First-principles data

VSn$_{2}$SSe$_{5}$ (P3m1) was studied in rev-vdW-DF2, where its density equals 5.588 g/cm³, its nearest-neighbor distance averaged over all atoms equals 2.636 Å, its cell length a equals 3.717 Å, its c lattice constant equals 17.77 Å and its avg. NN distance at the V site (6 neighbors) equals 2.562 Å.
Within r2SCAN, In7Te (Fm-3m) (-1.5% uniaxial strain along [110]) (remark: doubtful: the k-mesh, or the interpolation on it, may be too coarse) is found to have a density of 6.982 g/cm³, a nearest-neighbor distance averaged over all atoms of 3.349 Å, a minimum first-shell distance around In of 3.349 Å, a largest In–ligand distance in the first coordination shell of 3.411 Å and a mean transverse strain ε$_{trans}$ of 0.565 %.
ZrV$_{2}$WN$_{2}$ (Pmma) was studied in r2SCAN, where its density equals 9.469 g/cm³ and its nearest-neighbor distance averaged over all atoms equals 2.119 Å.
Rh3Ag2In (P4/mmm) was studied in r2SCAN, where its density equals 11.11 g/cm³, its nearest-neighbor distance averaged over all atoms equals 2.729 Å, its cell length a equals 3.182 Å, its c lattice constant equals 9.434 Å and its avg. NN distance at the Ag site (14 neighbors) equals 2.929 Å.
Within r2SCAN, VZnHgGa (Amm2) is found to have a density of 10.23 g/cm³ and a nearest-neighbor distance averaged over all atoms of 2.705 Å.
In the lab, ZrO2 (phase not stated) shows a density of 6.1 g/cm³ (ceramic, hot isostatically pressed). anatase-type ZrO$_{2}$ (I4$_{1}$/amd) was studied in HSE06, where its density equals 4.792 g/cm³, its nearest-neighbor distance averaged over all atoms equals 2.068 Å, its cell length a equals 4.000 Å, its c lattice constant equals 10.67 Å and its avg. NN distance at the Zr site (6 neighbors) equals 2.093 Å.
As measured, YLiO2 (phase not stated) has a density of 4.12 g/cm³. YLiO2 (P63/mmc) was studied in HSE06, where its density equals 3.558 g/cm³, its nearest-neighbor distance averaged over all atoms equals 1.898 Å, its cell length a equals 3.464 Å, its c lattice constant equals 11.48 Å and its avg. NN distance at the Li site (2 neighbors) equals 1.770 Å.
Na$_{4}$WO$_{5}$ (I4) was studied in HSE06, where its density equals 4.630 g/cm³, its nearest-neighbor distance averaged over all atoms equals 2.023 Å, its cell length a equals 7.128 Å, its c lattice constant equals 5.022 Å and its avg. NN distance at the Na site (5 neighbors) equals 2.392 Å.
C$_{12}$H$_{30}$I$_{4}$N$_{2}$ (C2/m) (at 6 GPa) was studied in r2SCAN, where its density equals 2.826 g/cm³, its nearest-neighbor distance averaged over all atoms equals 1.239 Å, its minimum first-shell distance around N equals 1.476 Å, its largest N–ligand distance in the first coordination shell equals 1.492 Å and its volumetric strain equals -28.14 %.
Within PBEsol, Ni$_{5}$AuIn$_{2}$ (I4/mmm) is found to have a density of 11.16 g/cm³, a nearest-neighbor distance averaged over all atoms of 2.634 Å, a cell length a of 5.477 Å, a c lattice constant of 7.142 Å and an avg. NN distance at the Au site (12 neighbors) of 2.669 Å.
MgCd3S4 (I-42m) was studied in HSE06, where its density equals 4.104 g/cm³, its nearest-neighbor distance averaged over all atoms equals 2.488 Å, its cell length a equals 5.831 Å, its c lattice constant equals 11.66 Å and its avg. NN distance at the Mg site (4 neighbors) equals 2.451 Å.
Fe$_{7}$V$_{6}$ (R-3m) was studied in PBEsol (remark: doubtful), where its density equals 7.766 g/cm³, its nearest-neighbor distance averaged over all atoms equals 2.352 Å, its cell length a equals 4.586 Å, its c lattice constant equals 24.53 Å and its mean distance between the V site and its first-shell neighbors equals 2.692 Å.
Pb$_{3}$Cd$_{3}$S$_{2}$Se$_{4}$ (P-3m1) was studied in PBEsol, where its density equals 7.650 g/cm³, its nearest-neighbor distance averaged over all atoms equals 2.869 Å, its cell length a equals 4.092 Å, its c lattice constant equals 20.04 Å and its avg. NN distance at the Cd site (6 neighbors) equals 2.832 Å.
Within r2SCAN, Pt$_{2}$HgSn$_{4}$ (R-3m) is found to have a density of 10.80 g/cm³, a nearest-neighbor distance averaged over all atoms of 2.787 Å, a cell length a of 4.518 Å and an avg. NN distance at the Hg site (8 neighbors) of 3.041 Å.
Cs$_{2}$CdTe$_{2}$ (Ibam) was studied in HSE06, where its density equals 4.511 g/cm³, its nearest-neighbor distance averaged over all atoms equals 3.287 Å, its cell length a equals 8.032 Å, its lattice parameter b equals 15.48 Å, its c lattice constant equals 7.502 Å and its avg. NN distance at the Te site (2 neighbors) equals 2.886 Å.
Within PBEsol, Ti2V6SiGe3 (C2) is found to have a density of 6.360 g/cm³, a nearest-neighbor distance averaged over all atoms of 2.466 Å, a cell length a of 8.323 Å, a lattice parameter b of 8.098 Å, a c lattice constant of 5.015 Å and a β angle of the conventional unit cell of 90.03 °.